DFT (PBEsol) gives a Fe(Pd) center (site 1 of 2) in YPd4Au3 (Pmma, No. 51) (site fraction 1/16) a density of states within about 0.4 eV of the Fermi energy of 0.452 states/eV per atom, a spin polarisation near the Fermi level of -25.58 %, a net spin magnetisation per cell of 3.225 μB and a largest on-site spin moment of 3.078 μB. DFT (PBEsol) gives IrNiSi (F-43m, No. 216) a density of states within about 0.4 eV of the Fermi energy of 0.408 states/eV per atom. optB86b-vdW predicts that Cl substituting for O (next to 2 Ir and 1 W) in IrWO5 (Amm2) (1 in 20) has a density of states within about 0.4 eV of the Fermi energy of 0.370 states/eV per atom. optB88-vdW predicts that Sr2ZnAl3 (Cm, No. 8) has a density of states within about 0.4 eV of the Fermi energy of 0.459 states/eV per atom. SCAN predicts that a P(O) center in copper(II) oxide (CuO) (P42/mmc, No. 131) (25% P doping) has a density of states within about 0.4 eV of the Fermi energy of 0.304 states/eV per atom. r2SCAN meta-GGA gives MnFeGe (Pmmn, No. 59) a density of states within about 0.4 eV of the Fermi energy of 0.475 states/eV per atom, a spin polarisation near the Fermi level of -32.93 % and a largest on-site spin moment of 3.360 μB. r2SCAN meta-GGA predicts that a Sn(Pt) center in Ca2PtNiN (P4/mmm, No. 123) (site fraction 1/6) has a density of states within about 0.4 eV of the Fermi energy of 0.459 states/eV per atom. DFT (PBEsol) predicts that an atomically thin sheet of RhMn3Te8 has a density of states within about 0.4 eV of the Fermi energy of 0.450 states/eV per atom, a spin polarisation near the Fermi level of -14.62 % and a largest on-site spin moment of 2.775 μB.